Calculated properties

r2SCAN-D4/SMD//B3LYP-D4 predicts that hydrolysis of the In–N bond in the InN cluster model In(OH)2(H2O)-NHIn(OH)2(H2O) by H2O in aqueous solution (+3 explicit H2O, pure H2O, hydrolysis) (remark: this method missed its lab check; the metal has fewer neighbors than in many solids, so may react far more easily than its film; the metal may hold too few waters; ωB97M-V's barriers on metals are below measured ones; forms with a further bridge, which can be much lower, were left out) has a free energy of activation ΔG_act (25 °C, max. rise from reactants or any prior minimum) of 50.9 kJ/mol and a log10 of the reaction rate per bond in 1/s from the Eyring equation for pure water at 25 °C of 3.9. HSE06 on r2SCAN geometries gives an O atom (bonded to 3 In and 1 Zn; 3.98 Å from the defect) at interstitial H (charge +1; as a hydroxyl; nearest metals Zn at 2.5 Å, In at 2.6 Å, In at 2.6 Å, In at 3.0 Å and Zn at 3.2 Å) in amorphous In-Zn oxide (In:Zn = 5:1) (remark: such values missed their lab check; a learned potential made the glass) a ¹⁷O quadrupole coupling constant (C_Q) of -2.14 MHz. HSE gives a nearest-neighbor Si_Ge–Li_i pair in diamond-cubic Ge (C2v center of charge +1, computed at the host's experimental unit-cell dimensions) a mean Li–Ge distance over 4 neighbors of the defect Li atom in a 64-site cell with one k-point of 2.526 angstrom and a mean Si–Ge distance over 4 neighbors of the defect Si atom in a 64-site cell with one k-point of 2.426 angstrom. r²SCAN gives Ti on Mo's site next to a vacancy of S in 2H-MoS2 (space group P63/mmc) (2H polytype, at the measured lattice, charge 0) (remark: the ground state's spin is unsure) a Bader charge on a single S atom at 2.3 Å from the defect centre of -0.80 e, a mean Bader charge per atom for 2 S atoms lying 2.5 Å from the defect center of -0.74 e, a mean Bader charge per atom for 2 Mo atoms lying 2.6 Å from the defect center of 1.10 e, a mean Bader charge on the 3 S atoms in the lower-valued of 2 groups at 3.4 Å from the defect centre of -0.69 e, a q_Bader(S) for one atom 3.4 Å from the defect center (higher of 2 distinct values at this distance) of -0.65 e and a mean Bader charge per atom for 2 Mo atoms lying 3.4 Å from the defect center of 1.24 e.